First-principles data

formula; case; theory; remark; Arrhenius activation energy at 250 °C, relative to the adsorbed state [eV]; lg(k/s⁻¹) for the reaction starting from the adsorbed state, 250 °C; log10(k_−1/s⁻¹) for the reverse step at 250 °C; log10 of the reaction probability per surface collision at 250 °C
SiOCH, modeled as methylated amorphous SiO2 with 2.8 Si-CH3 and 1.4 OH per nm²; reaction OH* + EtSH → SEt* + H2O (EtSH = ethanethiol), supercell area 1.45 nm², p_gas = 10 Pa; transition-state theory on ωB97M-V//r2SCAN+rVV10; "r2SCAN+rVV10 missed its lab check on sticking probabilities; one patch of a glass that a learned potential made; the slab may have a lower form; with estimated vibrations"; 1.74; -5.3; 2.5; -16.4